{"formula": "Cs adatom on free-standing 1L 1H-TaS2 with one top-face S atom exchanged for O", "case": "adsorption from the upper side, relaxed", "xc": "rev-vdW-DF2", "Bader charge on the Cs atom [e]": 0.90, "Hirshfeld spin moment of Cs [Bohr magnetons]": 0.00, "total magnetic moment [Bohr magnetons]": 0.0, "closest Cs–O distance [Å]": 2.78, "closest Cs–Ta distance [Å]": 4.21}
{"formula": "one Cs atom on free-standing monolayer h-BN with a six-atom hole (one ring)", "case": "where it lands", "xc": "r²SCAN+rVV10", "Bader charge on the Cs atom [e]": 0.82, "Hirshfeld spin moment of Cs [Bohr magnetons]": 0.12, "total magnetic moment [Bohr magnetons]": 1, "closest Cs–N distance [Å]": 3.06, "closest Cs–B distance [Å]": 3.16}